Calculated properties

clean, distorted cubic TaN(100) surface, intact adsorbed ZrCp(NMe2)3, coverage 0.65 per nm²
functional: r²SCAN on r²SCAN+rVV10 geometries
remark: the thin slab distorts; the surface is metastable, as it has a lower form
work function Φ of the adsorbate/substrate system: 2.56 eV

(0001) surface of ruthenium with every fcc hollow occupied by one hydrogen atom, intact adsorbed SiH2(NHtBu)2, coverage 0.63 per nm²
functional: r²SCAN on r²SCAN+rVV10 geometries
remark: at best metastable, as a reacted form is lower
work function Φ of the adsorbate/substrate system: 4.19 eV

bare Pt(111), reacted GaMe3 (split into CH3Ga (on Pt) and 2 × CH3 (on Pt)), coverage 0.94 per nm²
functional: r²SCAN on r²SCAN+rVV10 geometries
remark: other products may be lower
work function Φ of the adsorbate/substrate system: 4.82 eV

bare NiSi(010), in the setting Pnma, whose b is the shortest axis, intact adsorbed dicobalt hexacarbonyl tert-butylacetylene, coverage 0.44 per nm²
functional: r²SCAN on r²SCAN+rVV10 geometries
remark: the thin slab distorts; the surface is metastable, as it has a lower form; partly dissociated, with a bond stretched by over 18%; a bond of the surface opens
work function Φ of the adsorbate/substrate system: 5.03 eV